Calculated properties

The (Lu_Hf–W_Hf) defect complex in monoclinic HfO2 (charge -1, spin 1, about C1 symmetry, nucleus: Lu with 7 O at 2.15 to 2.35 Å, part of the defect, 3.3 Å from the atom with the most spin) was studied in HSE06 (remark: the isotropic part lacks core polarization), where its principal ¹⁷⁵Lu hyperfine value (smallest in size) equals 10.4 MHz, its principal ¹⁷⁵Lu hyperfine value (middle in size) equals 11.0 MHz and its principal ¹⁷⁵Lu hyperfine value (largest in size) equals 12.5 MHz.